Simulation summary

## Ba2UZnO6 (Fm-3m), neutral Zn-on-U antisite, 40-atom cell
r2SCAN meta-GGA results
calculated maximum gap around the Fermi energy: 1.644 eV
calculated electronic gap between occupied and empty levels: 0.000 eV

## MgLa2Cu4Si3 (C222), Zn substituting for Si (5-fold site), 1 in 9
PET-OMAD-S (machine-learned potential) results
ΔE_sub: 1.12 eV

## Sc4Pt2NiZn (R-3m), Zr substituting for Sc (14-fold site), 1 in 16
HSE06 hybrid DFT results
D(E) averaged from about 0.4 eV below to about 0.4 eV above EF: 0.504 states/eV per atom

## AuSn3Te4 (R3m)
r2SCAN meta-GGA results
a-axis lattice constant: 4.387 Å
cell parameter along the c axis: 46.18 Å

## ScPd4As2 (P42/mnm), P(As) defect, substituted fraction x = 1/8
HSE06 hybrid DFT results
ΔE_sub: -0.63 eV

## Cr8Co (I4/mmm)
DFT (PBEsol) results
enthalpy of formation: 0.07 eV per atom

## triclinic CuB₂SnO₆ (P1̄), neutral Cu-on-B antisite defect, 30-atom simulation cell
vdW-DF-cx results
calculated maximum gap around the Fermi energy: 1.560 eV
calculated electronic gap between occupied and empty levels: 0.070 eV

## FeCr2Se4 (C2/m)
DFT (PBEsol) results
min. internuclear distance: 2.407 Å

## BaIrRhB2 (I-4m2), S(B) defect, substituted fraction x = 1/10
vdW-DF3-opt2 results
ΔE_sub: -0.75 eV

## Ti2CrRh (P4/mmm)
HSE06 hybrid DFT results
D(E) averaged from about 0.4 eV below to about 0.4 eV above EF: 0.627 states/eV per atom

## Bi2O3 (Pbcn), Ge(Bi) defect, x_Ge = 6.25%
HSE06 hybrid DFT results
calculated maximum gap around the Fermi energy: 2.748 eV
calculated electronic gap between occupied and empty levels: 0.000 eV
observed: Bi2O3 (phase not stated): band gap = 2.8 eV (n-type)

## LaAu5 (P6/mmm), Sc(La) defect, substituted fraction x = 1/6
DFT (PBEsol) results
D(E) averaged from about 0.4 eV below to about 0.4 eV above EF: 0.515 states/eV per atom

## Ru3Sn7 (Im-3m), Bi substituting for Sn (7-fold site), 1 in 28
DFT (PBEsol) results
ΔE_sub: 0.32 eV

## Pd3AgAu4In4 (P3m1)
AM05 results
D(E) averaged from about 0.4 eV below to about 0.4 eV above EF: 0.334 states/eV per atom

## orthorhombic La2CoO4 (Cmce), N(O) defect (6-fold site), substituted fraction x = 1/16
HSE03 results
remark: doubtful
net spin magnetic moment per cell: 9 μ_B

## Ir2Ni (Pnma), neutral Va(Ir) defect (site 2 of 2), calculated in a cell of 24 atoms
r2SCAN meta-GGA results
mean outward relaxation of the nearest neighbours around the defect: -0.041 Å
largest displacement magnitude among host-lattice atoms: 0.092 Å

## TiRhCu (I4mm), (110) surface, 4.4 Å film
DFT (PBEsol) results
WF: 4.51 eV

## LaMn4Al8 (C2/m), Zn(Al) defect (10-fold site), substituted fraction x = 1/16
HSE12s results
remark: not the ground state
D(E) averaged from about 0.4 eV below to about 0.4 eV above EF: 0.331 states/eV per atom
DOS spin polarization near EF: -28.88 %
net spin magnetic moment per cell: 30.55 μ_B
largest local magnetic moment (spin contribution): 4.245 μ_B

## CoPtSe4, neutral Se-on-Co antisite in a sheet, 36-atom cell, from the pure elements
DFT (PBEsol) results
formation energy E_f: 1.02 eV

## SnGe3 (110) (Pmm2), 10.6 Å thick hydrogen-passivated film
DFT (PBEsol) results
calculated lowest direct band-gap energy E_dir: 0.864 eV

## Zn4TeSe3 (I4mm)
rVV10 results
directionally averaged hole effective mass (harmonic mean): 0.293 m0
VRH shear modulus G: 15.52 GPa
Hill Young's modulus EH: 38.82 GPa
maximum zone-centre phonon frequency ω_max of the modelled cell: 225.0 cm⁻¹
ZnTe–ZnSe mixing energy (P4/nmm endmembers as reference): 5.227 meV per atom
Poisson's ratio (Voigt–Reuss–Hill average): 0.251

## MgHgZn2Se4 (I-42m)
PET-OMat-S+D3(BJ) (machine-learned potential) results
VRH shear modulus G: 19.53 GPa
Hill Young's modulus EH: 52.34 GPa
elastic stiffness coefficient c11: 68.23 GPa
elastic stiffness coefficient c12: 46.47 GPa
elastic stiffness coefficient c13: 47.14 GPa
elastic stiffness coefficient c33: 74.35 GPa

## CuFeSb (R3m), Mn(Cu) defect (8-fold site), substituted fraction x = 1/8
DFT (PBEsol) results
a-axis lattice constant: 4.065 Å
cell parameter along the c axis: 19.79 Å
⟨d⟩ from the doped site to its 8 NNs: 2.693 Å
per-atom volume change ΔV/V0: -0.120 %

## CsGaP (Immm)
DFT (PBEsol) results
bulk modulus K: 23 GPa

## Hf2GeN (11-20) (P63/mmc), 4.8 Å thick film
DFT (PBEsol) results
WF: 3.43 eV

## Ti2Rh2ZnCu (C2/m)
rMS-RPBEl results
remark: doubtful: it includes the strain energy of another functional's geometry
enthalpy of formation: -0.54 eV per atom

## Ti5InBi2 (C2/c), neutral In(Bi) defect, calculated in a cell of 32 atoms
DFT (PBEsol) results
D(E) averaged from about 0.4 eV below to about 0.4 eV above EF: 1.054 states/eV per atom

## SrCaBi2O6 (R3)
DFT-LDA results
directionally averaged hole effective mass (harmonic mean): 1.175 m0

## MgO, Ga(Mg) defect, x_Ga = 6.25%
HSE06 hybrid DFT results
remark: doubtful
net spin magnetic moment per cell: 0.999 μ_B
largest local magnetic moment (spin contribution): 0.426 μ_B

## Ni3AgCu2Sn2 (P-4m2), Zn(Ag) defect, substituted fraction x = 1/4
r2SCAN meta-GGA results
D(E) averaged from about 0.4 eV below to about 0.4 eV above EF: 0.489 states/eV per atom

## HfTi2Mo9 (Immm)
N12 results
D(E) averaged from about 0.4 eV below to about 0.4 eV above EF: 0.712 states/eV per atom

## LiLa2CuO2S2 (P-4m2), Cd(Cu) defect, substituted fraction x = 1/4
r2SCAN meta-GGA results
ΔE_sub: 1.70 eV